Calculated properties

At the r²SCAN+rVV10 level, the (131) surface of Ag2S3 (space group Fdd2) shows a surface energy of 0.39 J/m2.

At the r2SCAN meta-GGA level, the (21-30) surface of BePo (space group #186) shows a surface energy of 0.31 J/m2.

According to r2SCAN meta-GGA, the (114) surface of scheelite-type LaAsO4 has a surface energy of 0.99 J/m2.

According to r2SCAN meta-GGA, the (113) surface of Zr2Ge3 (space group #59) has a surface energy of 1.39 J/m2.

At the r2SCAN meta-GGA level, the (010) surface of La2Zr4Al3C3 (space group #12) shows a surface energy of 1.70 J/m2.

At the r2SCAN meta-GGA level, the (010) surface of Sr3LuHfO5N (space group Cc) shows a surface energy of 1.03 J/m2.

At the r²SCAN+D4 level, the (010) surface of AsPSe3 (space group #34) shows a surface energy of 0.14 J/m2.

According to r2SCAN meta-GGA, the (211) surface of Cs4TiO4 (space group P42/nmc) has a surface energy of 0.24 J/m2.

According to r2SCAN meta-GGA, the (02-21) surface of Ti4Ru3 (space group #148) has a surface energy of 2.68 J/m2.

At the r2SCAN meta-GGA level, the (011) surface of Ta7WGe16 (space group #16) shows a surface energy of 1.26 J/m2.

At the DFT (PBEsol) level, the (110) surface of AgMgIn2V3O12 (space group #15) shows a surface energy of 0.51 J/m2.

According to r²SCAN+rVV10, the (401) surface of In4Se5S (space group #12) has a surface energy of 0.36 J/m2.

According to r²SCAN+rVV10, the (111) surface of In4SbAs3 (space group #63) has a surface energy of 0.56 J/m2.

At the r2SCAN meta-GGA level, the (10-12) surface of NaNbTe2 (space group #194) shows a surface energy of 0.45 J/m2.

According to r2SCAN meta-GGA, the (100) surface of Os4ZnAl6Ge (space group P2) has a surface energy of 2.44 J/m2.

At the r2SCAN meta-GGA level, the (310) surface of CoNbO4 (space group #109) (NM calculation) (remark: may be polar) shows a surface energy of 1.38 J/m2.